A Zr–Y defect pair (Zr_{Hf}–Y_{Hf}) in orthorhombic HfO2 (hafnium dioxide) in Pca21 (charge +1, spin 1, about C1 symmetry, nucleus: Hf with 7 O at 2.05 to 2.21 Å, 4.2 Å from the atom with the most spin) was studied in DD-PBE0 on HSE06 geometries (remark: the electron may be partly the host's own), where its net spin on the atom (in its Voronoi cell) equals -0.018 electrons.